First-principles data

compound & method & temperature coefficient of resistance (TCR) at 300 K [% per K] & resistivity ρ at T = 77 K [μΩ-cm] & resistivity of a 8 nm nanowire along the most favorable of the three axes at 300 K [μΩ-cm] & current-weighted carrier mean free path ℓ (300 K) [nm] & Drude relaxation time at 300 K [fs] & Wiedemann–Franz estimate of κ$_e$ at T = 300 K [W/m·K] \\
\hline
hexagonal close-packed Os & r2SCAN meta-GGA & 0.37 & 0.96 & 8.6 & 8.3 & 9.1 & 100 \\